[r2SCAN+D3(BJ)-ATM] Zn3CdS4 (space group P63mc): mixing enthalpy with respect to P63mc CdS and P63mc ZnS = 10.55 meV atom⁻¹
[r2SCAN+D3(BJ)-ATM] ZnCdS2 (space group Pmc21): mixing enthalpy with respect to P63mc CdS and P63mc ZnS = 10.98 meV atom⁻¹